Calculated properties

bare wurtzite ZnO(10-10), surface O atom (bonded to 2 Zn, and to Al of the adsorbate; 0.1 Å above the adsorbate-free surface's top heavy atom) beside the adsorbed product of the step AlMe2* → AlMe* + Me* (earlier: AlMe3 monomer dissociates at its bond to Me), coverage 0.75 per nm² | r2SCAN+rVV10 (remark: the product may have lower forms) | shortest bond length O-Zn: 1.90 Å | longest bond length O-Zn: 1.92 Å | bond length O-Al (to the adsorbate): 1.76 Å